Calculated properties

Ni on Ga's site in zinc-blende GaP (F-43m) (in its lowest form at each charge) was studied in HSE (remark: not checked against measurements), where its trace of the relaxation volume tensor for q = -1, EF at the VBM equals -4.1 Å^3, its relaxation volume in charge state -1 with the Fermi level at the conduction band minimum equals -0.9 Å^3, its dΔE_f/dε for (001) in-plane biaxial strain (positive in tension), q = -1, εF = 0 at the VBM equals 26 meV/%, its lowest slope of formation energy vs. tensile strain among defect orientations, uniaxial stress along [110], charge -1, Fermi level at the valence band maximum equals -2 meV/% and its max ∂E_form/∂ε for [110] uniaxial stress, tension positive, maximum taken over orientations, charge state q = -1, εF = VBM equals 27 meV/%.

a freestanding corundum-type Al₂O₃ (α phase, R3̄c) nanosheet with (0001) faces and a thickness of 7 cation layers (indexed on a 4.8 × 4.8 × 13.0 Å cell, 2×2 cell, bare, doped with 2 N for O and 1 O vacancy per 78 Å² cell, dopants in the outermost cation layer) was studied in r2SCAN+rVV10 (remark: not checked against measurements), where its average change in bond vectors upon doping, cation layer 1 counted from the surface near the dopants equals 0.28 angstrom, its average change in bond vectors upon doping, cation layer 2 counted from the surface near the dopants equals 0.16 angstrom, its average change in bond vectors upon doping, cation layer 3 counted from the surface near the dopants equals 0.04 angstrom, its average change in bond vectors upon doping, cation layer 4 counted from the surface near the dopants equals 0.01 angstrom, its average change in bond vectors upon doping, cation layer 5 counted from the surface near the dopants equals 0.00 angstrom and its average change in bond vectors upon doping, cation layer 6 counted from the surface near the dopants equals 0.00 angstrom.

An In–vacancy defect pair (In(Ga)–V(O)) in β-Ga₂O₃ (charge +1, spin 1/2, on the Ga site with 4 O at a mean 1.84 Å and the O site with 3 Ga at a mean 1.91 Å, about Cs symmetry, nucleus: O with 4 Ga at 1.92 to 2.08 Å, 3.99 Å from the atom with the most spin) was studied in PBEsol on HSE06 geometries (remark: this charge is never the stable one), where its Fermi contact hyperfine coupling a_iso of ¹⁷O equals -24.7 MHz, its electron–nuclear dipolar coupling constant T for ¹⁷O (A∥ = A_iso + 2T) equals -2.67 MHz and its net unpaired spin inside the atomic Voronoi polyhedron equals 0.022 electrons.

H_ad on the Si-terminated TaSi₂(101̄2) slab already carrying 6.5 I adatoms per nm² (1.53 nm² cell) was studied in rev-vdW-DF2 (remark: the surface itself rearranges; the search may have missed a lower arrangement of the layer), where its net Bader charge of the adsorbate equals -0.42 e, its Δφ on adsorption equals 0.03 eV and its highest unscaled harmonic adsorbate frequency ω_max equals 1303 cm-1.

Within BEEF-vdW on rev-vdW-DF2 geometries, an ordered monolayer of the thiol C11H25NS (R-SH → RS* + ½ H2, R = 11-aminoundecyl) on adsorbate-free NiAl(110) (3.46 molecules per nm², 2 per cell) (remark: this kind of calculation missed its lab check; such changes were mostly too negative) is found to have a WF shift vs. uncoated substrate of -1.71 eV.

Within transition-state theory on HSE06-D3(BJ)//r2SCAN+rVV10 with a ωB97M-V cluster correction, the etch step (*Si)2(*SiH)Si• + SF4(g) → (*Si)2(*SiH)SiF + SF3(g) (the dangling bond taking F from SF4) on Si(100)-(2×1), with one H on each dimer atom (1.18 nm² cell) (remark: r2SCAN+rVV10 missed its lab check on barriers; semilocal DFT tends to lower or remove radicals' barriers) is found to have a log₁₀ of the barrier-crossing rate (s⁻¹ per free site) from the gas phase at 25 °C and 1 Torr of -1.1, a log₁₀ of the barrier-crossing rate (s⁻¹ per free site) from the gas phase at 250 °C and 1 Torr of 0.1, a log₁₀ of the barrier-crossing rate (s⁻¹ per free site) from the gas phase at 600 °C and 1 Torr of 1.0, a log₁₀[k(25 °C)/s⁻¹] for reaction from the adsorbed complex of 5.4, a log₁₀[k(250 °C)/s⁻¹] for reaction from the adsorbed complex of 8.7 and a log₁₀[k(600 °C)/s⁻¹] for reaction from the adsorbed complex of 10.5.

a single H trapped at an O vacancy in amorphous In–W–O with an In:W cation ratio of 14:1 (charge +1, with H bonded to W at 1.70 Å, and 2.27 Å from the nearest O) was studied in r²SCAN (remark: a learned potential made the glass; this method's wavenumbers just missed their lab check), where its ω_max of H (harmonic) equals 1932 cm-1 and its q_Bader(H) equals -0.25 e.

Within rev-vdW-DF2//r2SCAN+rVV10, the reaction CH3* + H* → CH4(g) (recombinative desorption) at two neighbouring top atoms (N-CH3 and N-H) on H-precovered InN(0001̄), reaction site excepted (H on three top atoms in four, 1.30 nm² cell) (remark: not checked against measurements; its electronic state is in doubt) is found to have a pre-desorption reaction energy (to adsorbed products) of 3.53 eV and a ΔE_des of the gaseous product of 0.12 eV.

Within rev-vdW-DF2, the reaction Hf(N(CH3)2)4* + H* → Hf(N(CH3)2)3* + HN(CH3)2* on Hf/N-terminated HfN(100) (remark: this method puts whole depositions too far uphill) is found to have a ΔE_rxn (species adsorbed separately) of 0.29 eV.

Within r2SCAN+rVV10, non-polar orthorhombic (Pbcn) HfO2 with Se on 1.56% of the anion sites (stress-free, Hf32O63Se cell) is found to have a Q_Bader(Hf), mean of 2.73 e, a Q_Bader(O), mean of -1.37 e and a Q_Bader(Se), mean of -1.10 e.

An ordered monolayer of the thiol C6H5F9S (R-SH → RS* + ½ H2, R = 1H,1H,2H,2H-perfluorohexyl) on clean Au(111) (3.43 molecules per nm², 1 per cell) was studied in rev-vdW-DF2 (remark: this kind of calculation missed its lab check; without the metal adatoms that real thiolates bind; without the herringbone reconstruction), where its film thickness from the topmost atom of the uncoated substrate to the topmost atom of the monolayer, ignoring hydrogen equals 9.1 angstrom.

interstitial H near the SiO₂/Si(110) interface (3.0 Å into the amorphous SiO2 from interface 2, bonded to 1 O at charge +1, bonded to 1 Si at charge -1) was studied in HSE (remark: one site in one model; its depth differs with its charge), where its total spin magnetization in charge state -1 equals 0.00 Bohr magnetons, its shortest bond length of the H atom, to Si, charge state -1 equals 1.530 angstrom and its IAO charge of the H atom, charge state -1 equals -0.28 e.

The band of the antisymmetric Si-C stretch of CH3 bonded to Si (mixed with the rock of CH3 bonded to Si; motion of the slab's own bonds; one mode per cell) on amorphous SiO2 with 4.1 Si-CH3 per nm² (1.5 nm² cell) was studied in r2SCAN+rVV10 (remark: one small patch, and a learned potential made the glass), where its mean bond distance of the stretching bonds equals 1.845 angstrom, its longitudinal Cartesian force constant between the bonded atoms equals 16.2 eV/Å² and its share of the assigned vibration in the band equals 43 %.

AlCpI adsorbed on Al-terminated Ni2Al3(10-11) was studied in optB88-vdW//rev-vdW-DF2 (remark: the same calculation in rev-vdW-DF2 missed its lab check), where its ΔEf [Al(s), CH₄(g), HI(g), H₂(g) reference] equals 2.80 eV.

A Ga atom (bonded to 4 O; 2.84 Å from the defect) at an O vacancy holding two H (charge +2; as one H on metal and a hydroxyl; the missing O was bonded to 3 Ga; nearest metals Ga at 1.6 Å, Ga at 2.6 Å, Ga at 3.0 Å, Ga at 3.3 Å and Ga at 3.3 Å) in amorphous Ga-Zn oxide (Ga:Zn = 5:1) was studied in LAK on r2SCAN geometries (remark: such values missed their lab check; a learned potential made the glass), where its C_Q (e²qQ/h) of ⁷¹Ga equals -19.2 MHz.

A N–Sr defect pair (N(O)–Sr(Hf)) in m-HfO₂ (charge +2, spin 1/2, on the O site with 3 Hf at a mean 2.08 Å, about C1 symmetry, nucleus: Hf with 7 O at 2.03 to 2.36 Å, 3.24 Å from the atom with the most spin) was studied in DD-PBE0 on HSE06 geometries (remark: the isotropic part lacks core polarization), where its isotropic component of the ¹⁷⁷Hf hyperfine tensor equals 17.4 MHz and its axial part (A∥ − A_iso)/2 of the ¹⁷⁷Hf hyperfine tensor equals 1.88 MHz.

Within optB88-vdW//rev-vdW-DF2, Rh(acac)(cod) adsorbed on Rh(211) precovered with 11.2 H per nm² (1.78 nm² cell, acac: acetylacetonate, cod: 1,5-cyclooctadiene) (remark: the same calculation in rev-vdW-DF2 missed its lab check on clean surfaces) is found to have a chemisorption or physisorption energy (negative if bound) of -2.06 eV and an adsorption energy relative to that on the clean surface (positive = destabilized) of 1.40 eV.

the dissociation of adsorbed CH₃CH₂I into adsorbed CH₃CHI and H on O-precovered Ru(0001) (9.8 O atoms per nm²) (1.02 nm² cell) was studied in rev-vdW-DF2 (remark: the layer rearranges into a higher form than its reference, and a lower one may exist), where its stretched C-H bond length in the TS geometry (bond breaking) equals 1.45 angstrom, its ν_imag of the transition state (magnitude, slab frozen) equals 700 cm-1, its Bader charge on the adsorbate in the transition state (net) equals 0.20 e and its ZPVE correction to the forward barrier height equals -0.15 eV.

Within rev-vdW-DF2, a SnSSe (S-Sn-Se from the bottom) on PtSe₂ bilayer with the top layer displaced halfway from the AbC AbC toward the AbC BcA stacking (sites lettered from the bottom, anions in capitals, strained to a common lattice) (remark: not checked against measurements; sensitive to the choice of valence shells) is found to have an energy difference ΔE from the AbC AbC configuration of 34.69 meV per unit cell and a van der Waals gap (distance between facing atomic planes) of 2.968 angstrom.

C-substituted t-phase ZrO₂ (space group P42/nmc), 3.12% of anion sites C, 3.12% of O sites vacant for charge compensation (stress-free, Zr32C2O60 cell) was studied in r²SCAN (remark: not checked against measurements), where its mean optical dielectric constant equals 5.36.

the reaction Co(acac)2(g) + Si2H6(g) → CoSi2(s) + 6/5 CH2CCCCH2(g) + 4 CO(g) + 38/5 H2(g) (acac: acetylacetonate) was studied in r2SCAN+rVV10//rev-vdW-DF2 (remark: this method missed its lab check, putting depositions too far uphill), where its ΔEel for the reaction equals 10.32 eV, its reaction Gibbs energy at 200 °C with all gaseous species at partial pressures of 1 bar equals 1.77 eV, its reaction Gibbs energy at 300 °C with all gaseous species at partial pressures of 1 bar equals 0.30 eV and its reaction Gibbs energy at 400 °C with all gaseous species at partial pressures of 1 bar equals -1.18 eV.

inward diffusion of F at the Mo(111) surface (the most weakly bound atom of an adsorbed layer of 5.8 F atoms/nm² (3 per cell), with the others left on the surface, from its most stable site up to 2.15 Å deep to that 2.15 to 4.3 Å deep) was studied in r2SCAN+rVV10 on rescaled rev-vdW-DF2 geometries (remark: not checked against measurements), where its overall energy barrier without zero-point correction equals 0.29 eV.

Within r²SCAN, an O atom (bonded to 2 In and 1 Ga; 3.10 Å from the defect) at an O vacancy with one H 2.4 Å away (charge -1; as H on metal; the missing O was bonded to 1 Ga and 2 Zn; the metals nearest to the vacant site are Zn at 1.5 Å, Ga at 1.6 Å, Zn at 1.6 Å, Zn at 3.5 Å and Ga at 3.6 Å) in a-InGaZnO₄ at a low density of 5.24 g/cm³ (remark: such values missed their lab check; a learned potential made the glass; metals trap two of the electrons, and in HSE06 such forms are almost never as stable as charge +1) is found to have a ¹⁷O quadrupole coupling C_Q (eQV_zz/h) of 4.70 MHz and an EFG asymmetry parameter η of 0.36.

Within DD-PBE0 on HSE06 geometries, Y replacing Hf (Y(Hf)) in HfSiO₄ (I4₁/amd) (charge 0, spin 1/2, about C1 symmetry, nucleus: Si with 4 O at 1.60 to 1.66 Å, 1.66 Å from the atom with the most spin) (remark: the defect's images may have set the spin's place; the isotropic part lacks core polarization) is found to have a ²⁹Si Fermi contact term of 24.0 MHz and a ²⁹Si anisotropic hyperfine parameter b (with A∥ = a + 2b) of -0.86 MHz.

Within r²SCAN, Sb on N's site in wurtzite AlN (P63mc) (net spin 2 μB at charge +2 and 1 μB at charge +1) (remark: the spin is unsure; such values missed their lab check) is found to have an energy released on relaxing charge state +2 from the equilibrium geometry of charge state +1 to its own of 0.59 eV, a S (q = +2, from the q = +1 geometry) of 10, an accepting-mode phonon energy ħΩ for charge state +2, along the +2/+1 configuration coordinate of 45 meV, an energy released on relaxing charge state +1 from the equilibrium geometry of charge state +2 to its own of 0.64 eV, a S (q = +1, from the q = +2 geometry) of 11 and an accepting-mode phonon energy ħΩ for charge state +1, along the +2/+1 configuration coordinate of 48 meV.

the reaction NbF5* → NbF4* + F* on Si-terminated NbSi2(10-12) precovered with 3.3 N(CH3)2 per nm² (1.53 nm² cell) was studied in r2SCAN+rVV10//rev-vdW-DF2 (remark: the same calculation in rev-vdW-DF2 missed its lab check on clean surfaces' barriers; the surface itself rearranges; the search may have missed a lower arrangement of the layer; the top lies below the separated reactants or products), where its transition-state energy relative to the gas-phase reactant equals -1.26 eV and its transition-state destabilisation relative to the clean surface, both energies referenced to the gas (positive = less stable) equals -0.27 eV.

A Ga atom (bonded to 5 O; to 4 O without the defect; 2.59 Å from the defect) at interstitial H (charge -1; as a hydroxyl; nearest metals Zn at 2.4 Å, Zn at 2.4 Å, Zn at 2.4 Å, Ga at 2.6 Å and In at 2.7 Å) in amorphous In-Ga-Zn oxide (In:Ga:Zn = 5:1:6) was studied in r²SCAN (remark: not checked against measurements; a learned potential made the glass; it may ionize in a larger cell; metals trap two of the electrons, and in HSE06 such forms are almost never as stable as charge +1; includes a lasting rearrangement of the glass; without the cell's charged background, about 0.2 eV higher per unit of positive charge; with the core hole its sign may differ), where its Ga 1s binding energy shift without final-state effects, relative to the Ga average in the defect-free film equals 0.04 eV and its initial-state gallium 1s core-electron binding energy minus that of the same atom without the defect equals 0.22 eV.

Within DD-RSH-CAM, Be replacing Mg (Be(Mg)) in MgAl₂O₄ spinel (remark: the carriers may be the host's own; a charge may not be stable; the host's gap may be too wide) is found to have a charge-state transition level (2+/+) referenced to the VBM of 1.58 eV and a charge-state transition level (2+/+) under the CBM of 7.66 eV.

A Ga atom (neighbours O at 1.93, 1.93, 1.95, 1.97 and 2.25 Å; H at 1.89 Å; nearest metal Ga at 2.97 Å; 1.89 Å from the defect) at interstitial H (charge -1; as H on metal; nearest metals Ga at 1.9 Å, In at 1.9 Å, Ga at 3.0 Å, Ga at 3.2 Å and Ga at 3.5 Å) in amorphous In-Ga-O with In:Ga = 1:5 was studied in HSE06 on r2SCAN geometries (remark: such values missed their lab check; a learned potential made the glass; usually not the lowest form at this charge), where its C_Q (e²qQ/h) of ⁷¹Ga equals -11.1 MHz and its EFG asymmetry parameter η equals 0.12.

an excess Ni atom in non-crystalline GeSe (charge +3, Fermi level at mid-gap, mean over cells' lowest sites) was studied in r2SCAN+rVV10 on r2SCAN geometries (remark: not checked against measurements; a learned potential made the glass; charge or spin leaves the guest in some cells), where its solution energy relative to bulk Ni equals 0.81 eV and its dissolution energy with respect to a free Ni atom equals -4.04 eV.

Ordered Au-for-Cu substitution (1 per 16 Cu sites) in Cu (Fm3̄m) (neutral Cu15Au cell of symmetry Im-3m, in tension along [110], other stresses relaxed) was studied in r²SCAN, where its lateral strain ε_lat parallel to [001] at 1% axial extension equals -0.8 %, its lateral strain ε_lat parallel to [001] at 2.5% axial extension equals -2.1 %, its lateral strain ε_lat parallel to [001] at 5% axial extension equals -4.3 %, its lateral strain ε_lat parallel to [001] at 6.2% axial extension equals -5.6 %, its lateral strain ε_lat parallel to [001] at 7.5% axial extension equals -6.9 % and its lateral strain ε_lat parallel to [001] at 8.8% axial extension equals -8.3 %.

Ir replacing Zr (Ir(Zr)) in baddeleyite (ZrO₂) (charge -2, spin 1/2, about C1 symmetry, nucleus: Zr with 7 O at 2.03 to 2.29 Å, 3.81 Å from the atom with the most spin) was studied in DD-PBE0 on HSE06 geometries (remark: hardly checked against measurements for such a metal; this charge is never the stable one; the isotropic part is numerically unsure by about 3 MHz; the isotropic part lacks core polarization), where its a_iso(⁹¹Zr) equals 4.12 MHz.